{"formula": "(100) Ca2CuO2Cl2 surface", "sg": "I4/mmm, #139", "case": "9.5 Å film", "xc": "AM05", "work function φ [eV]": 4.30}
{"formula": "anti-Ruddlesden–Popper Ca4As2O", "sg": "I4/mmm", "case": "(100) surface, 4.5 Å film", "xc": "r2SCAN+rVV10", "E_vac − E_VBM [eV]": 3.31}